First-principles data

Crystal, Space group, Case, Method, Remark, Result
CaF2, Fm-3m, "La on Ca's site, net spin 1 μB at charge 0 and 0 μB at charge -1, in a metastable form at charge -1", r2SCAN, one charge would lose its carrier to a band; this method missed its lab check, transition level above valence band (0/-1) 8.27 eV; transition level below conduction band (0/-1) -0.24 eV
pristine (100) face of TiC, -, "ordered monolayer of the thiol C6H6S (R-SH → RS* + ½ H2, R = phenyl)", r2SCAN+rVV10 on rev-vdW-DF2 geometries, "not checked against measurements; a small difference, which magnifies errors", "reaction energy per added molecule (on going from 3.06 to 3.57 per nm², negative if favourable) -0.8 eV; reaction energy per added molecule (on going from 3.57 to 4.29 per nm², negative if favourable) -0.1 eV"
CuCl2(001), -, "reaction Cu(CNCH3)* + CNCH3(g) → Cu(CNCH3)2* at a top Cu atom (originally bonded to 4 Cl), 1.67 nm² cell", rev-vdW-DF2//r2SCAN+rVV10, not checked against measurements; a lower magnetic state may exist; a state may be metastable; a structure isn't fully relaxed; another spin state is close in energy; includes a change of distant moments; its electronic state is in doubt, reaction energy of the ligand's uptake -0.28 eV
monoclinic hafnia, "P21/c, #14", "Lu substitutional on Hf complexed with a Ta substitutional on Hf (Lu_Hf–Ta_Hf), charge -1, spin 1/2, about C1 symmetry, nucleus: O with 1 Ta at 2.03 Å and 2 Hf at 2.07 to 2.12 Å, 2.03 Å from the atom with the most spin", HSE06, -, isotropic ¹⁷O hyperfine coupling a 4.07 MHz; axial ¹⁷O hyperfine coupling b (A∥ = a + 2b) -3.32 MHz; quadrupole coupling eQVzz/h of ¹⁷O -1.66 MHz; field-gradient asymmetry η 0.85; net spin on the atom (in its Voronoi cell) 0.035 electrons; net s spin on the atom (in its PAW sphere) -0.001 electrons